DFT results

With DFT (r2SCAN), we obtain for a-TaC (equal spin-up and spin-down densities imposed) (remark: not checked against measurements; a learned potential made the glass; rough, from one cell) a bulk modulus of 240 GPa.

Calculations on ZrN (zirconium(III) nitride) in Fm-3m with DFT (r2SCAN) yield a bulk modulus from uniform scaling of the cell at fixed fractional coordinates of 263 GPa.

With DFT (r2SCAN), we obtain for Mo3Al in Pm-3n a bulk modulus from uniform scaling of the cell at fixed fractional coordinates of 235 GPa.

With DFT (r2SCAN), we obtain for Ni$_{2}$Al$_{3}$ in P-3m1 a bulk modulus from uniform scaling of the cell at fixed fractional coordinates of 145 GPa.

With DFT (r2SCAN), we obtain for IrSi (iridium monosilicide) in Pnma a bulk modulus from uniform scaling of the cell at fixed fractional coordinates of 263 GPa.